DFT results

When vanadium(IV) selenide in Cmcm is calculated with HSE12s, the magnetic moment is 0.33 μB per atom. When the (10-10) surface of TlCoCl3 in P63/mmc (5.9 Å film) is calculated with r2SCAN meta-GGA, the magnetic moment is 0.60 μB per atom. We ran r2SCAN meta-GGA on a (110) slab of Zr<sub>5</sub>RuCo<sub>4</sub> in P4/mmm (6.7 Å thick film) and found that its magnetic moment is 0.20 μB per atom. When a (100) slab of Co<sub>2</sub>AgCu in I4/mmm (7.1 Å thick film) is calculated with vdW-DF, the magnetic moment is 0.89 μB per atom. We ran r2SCAN-L on åkermanite-type Sr<sub>2</sub>CuSi<sub>2</sub>O<sub>7</sub> and found that its magnetic moment is 0.08 μB per atom. When a (110) slab of Ir<sub>3</sub>CoSi<sub>2</sub> in Pmc2<sub>1</sub> (3.5 Å thick film) is calculated with DFT (PBEsol), the magnetic moment is 0.36 μB per atom. We ran r2SCAN meta-GGA on Ir4Pt4CuNi5 in P-1 and found that its magnetic moment is 0.48 μB per atom. When the (110) surface of Zr5RuFe4 in P4/mmm (8.9 Å film) is calculated with MS0, the magnetic moment is 0.23 μB per atom.